Calculated properties

According to r2SCAN meta-GGA, Co₃Fe₂Pd₃ (P3m1) has a formation energy from the elements of -0.02 eV per atom.

According to PET-OMAD-S (machine-learned potential), a substitutional Se impurity at the P site (Se_P) in Al₄N₃P (P3m1) (1 of 4 replaced) has a ΔE_sub of 0.13 eV.

At the GGA-PBEsol level, CoCu₃Se₄ (P4̄3m) shows a density of states within about 0.4 eV of the Fermi energy of 0.802 states/eV per atom, a spin polarization P close to the Fermi level of -3.50 %, a largest local spin magnetic moment μ_spin of 1.297 μB, a magnetocrystalline anisotropy K per atom (K > 0 for an easy axis) of 0.000 meV/atom, a magnetocrystalline anisotropy energy density (positive for an easy axis) of 0.000 MJ/m³ and an orbital moment of the most magnetic element of 0.117 μB.

According to HISS, Heusler AlCu₂Ti has a density of states within about 0.2 eV of the Fermi energy of 0.312 states/eV per atom and an average Fermi velocity of 6.864 10⁵ m/s.